Computed values

At the hybrid DFT (HSE06) level, RbCsO₂ in C2 (C2 order with 62% unlike pairs) shows an energy relative to the C2/c order of 0.939 meV/atom.
At the DFT (r2SCAN) level, β-Cr2N in P-31m (at 16 GPa) shows a change in volume of -4.474 %.
At the r²SCANh level, GaNaGeSe₄ in I4̄ shows a calculated band gap of 3.02 eV.
According to DFT (r2SCAN), CoMoV₃Ti₃ in Fmm2 has a volume of 14.3 Å³/atom.
According to DFT (r2SCAN), NiMo₂W in R3̄m (on the lattice of NbMo2Ni) has a calculated band gap of 0.00 eV.
At the HSE12s level, NiAs-type NbS in P63/mmc (at 5 GPa) shows a calculated band gap of 0.00 eV.
At the DFT (PBEsol) level, HgNa₄P₂ in R3̄m (-1.5% uniaxial strain along [0001]) (remark: doubtful) shows a static dielectric constant of 9.7.
According to DFT (PBEsol), AgCsSe in Cmcm has a bulk modulus of 14 GPa.
At the PET-OMat-S (machine-learned potential) level, Hg₄SnSeTe₄ in Imm2 (remark: without LO-TO splitting) shows a highest zone-center phonon of 131 cm-1.
According to DFT (PBEsol), Ru₂NbV₃ in P4/mmm has a density of states within about 0.2 eV of the Fermi level of 1.114 states/eV per atom, a shear modulus (Hill average) of 72.98 GPa, a Young's modulus (Hill average) of 198.9 GPa, an elastic constant C11 of 346.6 GPa, an elastic constant C12 of 214.2 GPa and an elastic constant C13 of 167.9 GPa.
At the DFT (r2SCAN) level, NiCo3Al4 in P4/mmm shows a bulk modulus of 193 GPa.
According to r²SCAN+SOC, Al₄CuYGe₂ in R3̄m has a calculated band gap of 0.00 eV.